an O vacancy near the interface of amorphous SiO2 on amorphous InGaZnO4, 3.1 Å into the amorphous InGaZnO4 from interface 2, total charge +1, reaction: H in the O vacancy → the vacancy + H on a nearby anion by HISS (remark: one path at one site in one model; not checked against measurements) => activation barrier in the forward direction 1.20 eV
clean Ru(0001), reaction HfCpCl3 → Hf(C5H5)Cl2* + Cl* (HfCpCl3 = trichloro(cyclopentadienyl)hafnium), 1.01 nm² cell by rev-vdW-DF2//r²SCAN+rVV10 (remark: not checked against measurements) => ΔE_r for forming the adsorbed products from the non-interacting reactants -2.68 eV
CuAu-ordered AlGaAs2 in P-4m2, Ge dopant on a Ga site, an ordered alloy by HSE06 hybrid DFT => distance between Ge and its nearest neighbor As in the +1 charge state 2.45 angstrom, displacement of Ge from the lattice site in charge state +1 0.00 angstrom
wurtzite AlN with In on 25% of the cation sites, with the dopants confined to every second basal plane, stress-free, Al36In12N48 cell, lowest unconstrained path found for polarization reversal in 48 formula units by r²SCAN+rVV10 (remark: not checked against measurements) => polarization switching barrier 104.3 meV per formula unit
elementary step CHOH* → HCO* + H* on Si-terminated MoSi2(10-11) (hexagonal phase) by RPBE//rev-vdW-DF2 => energy barrier for the surface reaction from the adsorbed initial state 1.03 eV
Ir in Fm-3m, in shear on (110) along [1-10], other stresses relaxed by r2SCAN meta-GGA => shear modulus G at small strain 192 GPa
adsorbate-free (111) surface of CoSi2 with Si/Co/Si as its top three atomic layers, C atom (bonded to 3 H and Al; one of 2 alike) of intact adsorbed AlMe2Cl, coverage 0.91 per nm² by PBEsol ΔSCF on r²SCAN+rVV10 geometries (remark: its lab check passed, but had no case like this; at best metastable, as a reacted form is lower) => Fermi-referenced C 1s XPS binding energy calibrated to a single measured peak 282.70 eV
gas-phase dissociative ionization e⁻ + Si(nPr)F3 → Si(nPr)F2⁺ + F + 2 e⁻ by ωB97M-V//ωB97X-D3(BJ) (remark: not checked against measurements) => E_th (thermochemical, 0 K) 14.08 eV
amorphous Ga-Zn oxide (Ga:Zn = 1:2), Zn atom (neighbours O at 1.92, 1.99, 2.02 and 2.04 Å; H at 1.74 Å; nearest metal Zn at 2.82 Å; 1.74 Å from the defect) at interstitial H (charge 0; as H on metal; nearest metals Zn at 1.7 Å, Zn at 1.8 Å, Zn at 1.9 Å, Zn at 2.8 Å and Zn at 3.5 Å) by HSE06 on r²SCAN geometries (remark: a learned potential made the glass; the structure isn't a minimum in HSE06; this form is never the stable one in HSE06) => s-channel spin population in the atom's projector augmented-wave sphere -0.010 electrons, atomic p spin population (PAW sphere) -0.007 electrons, on-site d spin population (PAW sphere) 0.052 electrons
one Bi atom on suspended single-layer 1H-MoTe2 containing one Mo vacancy by RPBE on r²SCAN+rVV10 geometries (remark: not checked against measurements; a trap on the path costs more to leave; leaving the opening costs more) => ΔE‡ for passage through the sheet, relative to the landing site 1.37 eV
the gas-phase dissociation Co(allyl)(CO)2⁻ → Co(CO)2 + allyl⁻ by ωB97M-V//ωB97X-D3(BJ) (remark: not checked against measurements; the double hybrid and the other functionals disagree) => ΔE_diss(0 K) 2.69 eV
gas-phase reaction Co(CO)4 → Co(CO)3 + CO by CCSD(T)//PBE0-D3(BJ) => DH_298 (bond dissociation enthalpy) 140.6 kJ/mol
gaseous Ti(NH2)2, name: diamidotitanium by ωB97M-V//ωB97X-D3(BJ) (remark: the singlet is spin-contaminated, so the true gap is probably about twice this) => singlet energy relative to the triplet (without ZPE) 0.32 eV
one additional Al atom in an amorphous SiOₓ network with x = 1.5, charge 0, mean over cells' lowest sites by PBEsol on r²SCAN geometries (remark: not checked against measurements; the glass is a bond-switching model) => insertion energy relative to bulk Al 1.58 eV, solution energy relative to a free aluminum atom -2.23 eV
aqueous cleavage of the In-O bond of In(OH)2(H2O)-OGa(OH)2(H2O) (a cluster model of an oxide of In, Ga, Zn or Sn, such as IGZO or ITO) by HF with H3O⁺, 3 further explicit waters, etchant at 1 mol/L, its parts already together, an alternative to the lowest path found, a path on which the metal first binds the new group by ωB97M-V/SMD//B3LYP-D4 (remark: this method missed its lab check; the metal has fewer neighbors than in many solids, so may react far more easily than its film; the metal may hold too few waters; ωB97M-V's barriers on metals are below measured ones; forms with a further bridge, which can be much lower, were left out) => Gibbs free energy barrier at 25 °C (largest rise from the reactants or any preceding minimum) 63.0 kJ/mol
Cu2O(100) surface bearing 5.6 bridging OH groups per nm², representing the native oxide of copper, reaction O-H* + MoOCl4 → O-MoOCl3* + HCl, 1.43 nm² cell by HSE06-D3(BJ)//r²SCAN+rVV10 (remark: r2SCAN+rVV10 missed its lab check on barriers; a spin crossing wasn't calculated; an electron probably moves on adsorption; its electronic state is in doubt) => surface reaction barrier starting from the adsorbed state 0.72 eV